First-principles data

| crystal | symmetry | case | method | result |
|---|---|---|---|---|
| ordered Ba₀.₅Sr₀.₅O | P6̄m2, hexagonal | ε_[112̄0] = -1%, uniaxial | PBEsol | lowest optical phonon frequency at Γ (imaginary shown as negative) 98.60 cm⁻¹; average high-frequency dielectric constant 4.378; polarization-averaged long-wavelength refractive index 2.092 |
| Co₃PdNi₂ | Amm2, orthorhombic | - | PET-OMat-S (machine-learned potential) | lowest optical phonon frequency at Γ (imaginary shown as negative) 86.00 cm⁻¹ |